Simulation summary

single Sr adatom on a free-standing pristine GaSe monolayer, where it lands by r²SCAN+rVV10 (remark: this method missed its lab check) -> distance from the sheet's mid-plane 4.27 Å
zinc-blende CdTe in F-43m, Hf on Cd's site, charge +2, atom: Cd with 4 Te at 2.81 to 2.98 Å, 4.7 Å from the defect by r²SCAN -> Bader charge of Cd (ground state) 0.60 e, change in the Bader charge of Cd (from the perfect crystal) 0.00 e